1. (001)-oriented VMo surface (space group P4/nmm, no. 129), 12.2 Å thick film: GGA-PBEsol (remark: doubtful: the cells may differ in a second way, such as a distortion that only some of them made, so their differences needn't come from the stated change) N(E) within ~0.2 eV of E$_{F}$ 1.284 states/eV per atom
2. MnSbTe, V$_\text{Sb}^{×}$ defect in a sheet, 36-atom host supercell: HSE (remark: doubtful) WF 4.40 eV
3. β-MoGe2 (space group I4/mmm), Mn substituting for Ge, 5.56% Mn: r²SCAN N(E) within ~0.4 eV of E$_{F}$ 0.283 states/eV per atom, spin polarization ratio near the Fermi energy 26.12 %, total spin magnetic moment of the cell 3.606 μB, maximum local spin moment 3.958 μB
4. (001)-oriented Ti$_{2}$NbSi$_{6}$ surface (space group C222, no. 21), 6.6 Å thick film: GGA-PBEsol surface energy σ 2.22 J m-2
5. CaFAt, Sb$_\text{Ca}$ defect in a sheet, 1 out of 8: HSE (remark: doubtful) EA 4.07 eV
6. YPd$_{3}$AuB (space group P$\bar{3}$1m, no. 162): r²SCAN a 5.448 Å, c-axis lattice parameter 7.614 Å
7. Sc$_{6}$Au$_{5}$Ag, (010) surface slab, ~7 Å thick ({110} of the parent cubic lattice): GGA-PBEsol N(E) within ~0.2 eV of E$_{F}$ 1.063 states/eV per atom
8. (110)-oriented TaNb$_{2}$Mo$_{3}$ surface (space group Amm2, no. 38), 7.8 Å thick film: HSE12s (remark: doubtful: it includes the strain energy of another functional's geometry) surface energy σ 3.17 J m-2
9. (100)-oriented Sr$_{2}$Cu$_{2}$CoO$_{2}$S$_{2}$ surface (space group I4/mmm, no. 139), 5.7 Å thick film: HSE (remark: doubtful) theoretical band gap E$_{g}$ 1.02 eV
10. TiMoCu (space group P4/nmm), (100) surface, 7.8 Å film: OFR2 N(E) within ~0.2 eV of E$_{F}$ 0.978 states/eV per atom
11. ThPbI$_{2}$Br$_{4}$ (space group Cc, no. 9): r²SCAN+rVV10 (remark: doubtful) electron effective mass m* 1.06 mₑ
12. MgHgZn$_{2}$Se$_{4}$ (space group I$\bar{4}$, no. 82): DD-RSH-CAM theoretical band gap E$_{g}$ 2.30 eV